When Cl on C's site next to Ga on Si's site in 4H-SiC (space group P63mc) (in its lowest form at each charge) is calculated with DFT (r2SCAN) (remark: not checked against measurements), the relaxation volume for q = +1, E_F at the VBM is 14.8 Å^3, the relaxation volume (charge state +1, electron reservoir at the CBM) is 15.2 Å^3, the gradient of formation energy against tensile biaxial strain, (001) plane, charge +1, p-type limit (E_F at VBM) is -466 meV/%, the dE_f/dε for uniaxial stress ∥ [100] (ε > 0 in tension, q = +1, E_F = E_VBM, min. over orientations) is -194 meV/% and the max. dE_f/dε over orientations (uniaxial stress ∥ [100], tensile ε > 0, q = +1, E_F = E_VBM) is -171 meV/%.
When the (N_O + Y_Zr) complex in HfZrO4 (space group Pc) (an ordered alloy, in its lowest form at each charge) is calculated with DD-r²SCAN (remark: not checked against measurements), the relaxation volume for q = +1, E_F at the VBM is 11.2 Å^3 and the relaxation volume (charge state +1, electron reservoir at the CBM) is 13.3 Å^3.